Computed values

| Formula | Symmetry | Case | Method | Net spin moment of the cell [μB] | Largest spin moment on one atom [μB] |
|---|---|---|---|---|---|
| K2BaMnV2O8 | P-3m1 | neutral Mn-on-V antisite, 28-atom cell | LDA+U | 12 | 4.566 |
| ramsdellite TiO2 | - | substitutional zinc on the titanium site, 1 in 8 | GGA-PBEsol | 1.956 | 0.393 |